Calculated properties

With r²SCAN+rVV10, we obtain for a Cu3Ge(001) [Pmmn]/In(001) [I4/mmm] junction a separation work of 1.57 J m⁻², a minimum interfacial distance of 2.60 Å and an interfacial contact potential of 0.53 eV.
Calculations on monolayer W0.5Mo0.5Se2 stacked on monolayer WSSe with r²SCAN+rVV10 with HSE06 band edges yield a conduction band offset (top layer relative to the bottom layer) of -0.339 eV.
Calculations on an InSb0.25As0.75/Ga0.5625In0.4375Sb heterostructure, coherently strained to (001)-oriented In0.5Ga0.5Sb with HSE06+SOC (remark: a layer has next to no gap) yield a conduction band offset (second layer relative to the first layer) of 0.579 eV, a valence band offset (first layer relative to the second layer) of -0.277 eV, a calculated band gap of the first layer of -0.112 eV and a calculated band gap of the second layer of 0.190 eV.
With r²SCAN+rVV10, we obtain for I4/m Zr5Te4(100) on Pm-3m Ca3PN(110) a minimum interfacial distance of 3.01 Å and a dipole-induced potential shift at the interface of 1.34 eV.
With dielectric-dependent PBE0, we obtain for a-MgO on a Si substrate (remark: a learned potential made the glass; this method failed its lab check) a calculated Eg,ins of 5.660 eV.
Calculations on a WSe2(0001) [P63/mmc]/InGaN2(010) [Pmc21] [wurtzite (10-10)] heterostructure with r²SCAN+rVV10 with HSE06 band edges yield a valence band offset (film relative to the substrate) of 0.26 eV and a conduction band offset (film relative to the substrate) of 0.08 eV.
Calculations on a Cd0.875Hg0.125S/Cd0.4375Hg0.5625S heterostructure, coherently strained to (001)-oriented InP with HSE06+SOC yield a conduction band offset (second layer relative to the first layer) of -0.491 eV, a valence band offset (first layer relative to the second layer) of -0.300 eV, a calculated band gap of the first layer of 1.835 eV and a calculated band gap of the second layer of 1.044 eV.
Calculations on Nb(110) on a TiO2-terminated SrTiO3(001) substrate with r²SCAN+rVV10 with HSE06 band edges yield an Ec − EF at the interface of 0.09 eV.
With HSE06+SOC, we obtain for an Al0.0625In0.9375As/Al0.875In0.125Sb heterostructure, coherently strained to (001)-oriented InAs a conduction band offset (second layer relative to the first layer) of 1.279 eV, a valence band offset (first layer relative to the second layer) of -0.358 eV, a calculated band gap of the first layer of 0.394 eV and a calculated band gap of the second layer of 1.315 eV.
With r²SCAN+rVV10 with HSE06 band edges, we obtain for R-3m PtCoO2(0001) on R-3m Ba3V2O8(0001) (remark: this method failed a lab check: a barrier's change between two metals on one substrate) an Ec − EF at the interface of 0.39 eV and an EF − Ev at the interface of 4.96 eV.
With HSE06+SOC, we obtain for GaAs/Hg0.1875Zn0.8125S0.5Se0.5 on GaAs(110) (remark: this method failed a lab check: barrier for electrons) a conduction band offset (second layer relative to the first layer) of -0.300 eV.
Calculations on Ir(111) on a W2C(111) substrate with r²SCAN+rVV10 yield an interfacial spacing d of 1.72 Å.
With r²SCAN with HSE06 band edges, we obtain for Tm on β-Ga2O3(010) (remark: this method failed its lab check; 4f levels left out) an Ec − EF at the interface of -0.04 eV and an EF − Ev at the interface of 4.23 eV.
Calculations on a β-Ga0.5Al1.5O3/β-Ga1.25Al0.75O3 heterostructure, coherently strained to (−201)-oriented β-Ga0.5Al1.5O3 with a dielectric-dependent hybrid+SOC yield a conduction band offset (second layer relative to the first layer) of -0.693 eV, a calculated band gap of the first layer of 7.043 eV and a calculated band gap of the second layer of 6.102 eV.
With r2SCAN, we obtain for the NbSn2/6H-SiC(000-1) interface an interfacial energy γ of 1.55 J m⁻².
With r²SCAN+rVV10, we obtain for a K3Sb(0001) [P63/mmc]/AgYTe2(001) [P-421m] junction a separation work of 0.42 J m⁻², a minimum interfacial distance of 3.01 Å and a dipole-induced potential shift at the interface of -1.85 eV.
With r²SCAN+rVV10, we obtain for a PbSe(100) [Fm-3m]/BaAl2Te4(100) [P4/nbm] junction a separation work of 0.24 J m⁻², a minimum interfacial distance of 3.41 Å and a dipole-induced potential shift at the interface of -0.04 eV.
Calculations on MnAl(101) [P4/mmm] on a Rb2Te(110) [Fm-3m] substrate with r²SCAN+rVV10 with HSE06 band edges (remark: this method failed a lab check: a barrier's change between two metals on one substrate) yield an Ec − EF at the interface of 0.50 eV and an EF − Ev at the interface of 2.02 eV.
Calculations on the In/ZnTe(110) interface with r2SCAN yield an interfacial energy γ of 0.09 J m⁻².
With r²SCAN+rVV10 with dielectric-dependent hybrid r²SCAN band edges, we obtain for I-42d ZnSnP2(100) on F-43m InP(100), fit 2 (remark: not checked against measurements) a valence band offset (film relative to the substrate) of 0.23 eV and a conduction band offset (film relative to the substrate) of 0.48 eV.
With r²SCAN+rVV10, we obtain for a Nb2Se(100) [C2/m]/Nd2O3(0001) [P-3m1] junction (remark: this method failed a lab check: work of separation) a separation work of 1.22 J m⁻².
Calculations on ZrSeS on PtSeS with r²SCAN+rVV10 yield an E_bind of 14.12 meV/Å², a vdW gap width of 3.283 Å and an interface dipole (ID) of -0.014 eV.
With r²SCAN+rVV10 with HSE06 band edges, we obtain for Ag3Sn(100) [Pmmn] on a CaNb2O6(100) [Pbcn] substrate (remark: this method failed a lab check: a barrier's change between two metals on one substrate) an Ec − EF at the interface of 2.01 eV and an EF − Ev at the interface of 3.27 eV.
With r²SCAN+rVV10, we obtain for a V2AlC(0001) [P63/mmc]/SrPd5(10-10) [P6/mmm] junction a separation work of 4.56 J m⁻², a minimum interfacial distance of 2.35 Å and an interfacial contact potential of -0.50 eV.
With r²SCAN+rVV10, we obtain for a Hf3Te2(001) [I4/mmm]/SrCuAs(10-10) [P63/mmc] junction a minimum interfacial distance of 2.48 Å and a dipole-induced potential shift at the interface of 0.43 eV.
Calculations on R-3m Sr2NI(0001) on P-31m CaSb2O6(10-11) with r²SCAN+rVV10 yield a separation work of 0.26 J m⁻², a minimum interfacial distance of 3.18 Å and a dipole-induced potential shift at the interface of -0.54 eV.
With r2SCAN, we obtain for the YPd3/6H-SiC(0001) interface an interfacial energy γ of 1.34 J m⁻².
With HSE06+SOC, we obtain for a ZnSe0.9375S0.0625/MgSe0.0625S0.9375 heterostructure, coherently strained to (001)-oriented GaAs a conduction band offset (second layer relative to the first layer) of 0.533 eV, a valence band offset (first layer relative to the second layer) of 1.475 eV, a calculated band gap of the first layer of 2.340 eV and a calculated band gap of the second layer of 4.348 eV.
Calculations on single-layer Bi2Se3 contacted by Ru(10-11) with r²SCAN+rVV10 with HSE06 band edges (remark: the sheet didn't stay whole; this method failed a lab check: a barrier's change between two contacts, against spectra) yield an EF − Ev at the interface of 1.527 eV.
Calculations on monolayer WTe2 stacked on monolayer WSi2N4 with r²SCAN+rVV10 with HSE06 band edges yield a conduction band offset (top layer relative to the bottom layer) of -0.567 eV.
With r2SCAN, we obtain for TaSi2 on Si(110), with segregated Sr an interfacial energy γ of 1.51 J m⁻².
With r²SCAN+rVV10 with HSE06 band edges, we obtain for MoSi2(110) [I4/mmm] on a ZnS(0001)A [P63mc] [4H polytype] substrate (remark: this method failed a lab check: a barrier's change between two metals on one substrate) an Ec − EF at the interface of 2.24 eV and an EF − Ev at the interface of 1.20 eV.